Q: What does LDA give for the Mg-Ir-Ag-In compound MgIrAgIn (space group F-43m, no. 216)?
A: The N(E) within ~0.4 eV of EF is 0.386 states/eV per atom.

Task: estimate the vdW-DF-C09 result for the Cu-Ag compound Cu2Ag3 (space group C2/m, no. 12) (remark: doubtful: the k-mesh, or the interpolation on it, may be too coarse).
Answer: N(E) within ~0.4 eV of EF 0.279 states/eV per atom